Simulation summary

Formula; Method; Remark; Result
Ru(CH2CHCH2)(CH2CCH2)(ads) → Ru(CH2CHCH2)(ads) + CH2CCH2(ads) on Ru(0001); harmonic transition-state theory on rev-vdW-DF2; this method missed its lab check on barriers; "log10 k_fwd (s⁻¹) at 200 °C 8.4; log10 k_fwd (s⁻¹) at 300 °C 9.4; log10 k_fwd (s⁻¹) at 400 °C 10.1; log10 of the backward rate constant in site⁻¹ s⁻¹ at 300 °C and unit coverages 10.1"
Mo(C6H6)2(ads) → Mo(C6H6)(ads) + C6H6(ads) on Mo(110); harmonic transition-state theory on optB88-vdW//rev-vdW-DF2; "the same calculation in rev-vdW-DF2 missed its lab check on barriers; the path may rise further; only an estimate, as no saddle converged"; "log10 k_fwd (s⁻¹) at 200 °C 11.4; log10 k_fwd (s⁻¹) at 300 °C 11.5; log10 k_fwd (s⁻¹) at 400 °C 11.6; log10 of the backward rate constant in site⁻¹ s⁻¹ at 300 °C and unit coverages -17.1; log10 of the reaction probability per gas-surface collision at 300 °C 0.0"